First-principles data

monoclinic ZnGa5Al6 (C2/m) by r2SCAN -> plasma energy 10.49 eV, root mean square (RMS) electron velocity on the Fermi surface 14.1 ×10⁵ m/s, λ × ρ0 6.67 ×10⁻¹⁶ Ω m², minimum plasma energy ħω_p 10.38 eV, largest principal value of ωp 10.70 eV, ρ0λ along the best axis 6.40 ×10⁻¹⁶ Ω m²
monoclinic Ni(HSeO3)2·4H2O (C2/c) by r2SCAN+U+rVV10 -> effective mass of electrons normal to the (100) plane 5.7 m0, me*[010] 13 m0, effective electron mass in the c direction 33 m0